Computed values

Within DFT (r2SCAN), the (110) surface of TaRu (space group Cmmm) (9.0 Å film) is found to have a work function Φ of 4.51 eV.
Within rVV10+SOC, a (010)-oriented surface of UReB4 (space group Cmmm) (9.3 Å film) is found to have a work function Φ of 3.49 eV.
The (010) surface of VHf2NbC4 (space group C2/m) (4.7 Å film) was studied in HSEsol, where its work function Φ equals 3.92 eV.
A neutral Ta-on-Zr antisite in a sheet of Zr2TaS6 (27-atom cell) was studied in WC (remark: doubtful: the cells may differ in a second way, such as a distortion that only some of them made, so their differences needn't come from the stated change), where its work function Φ equals 5.53 eV.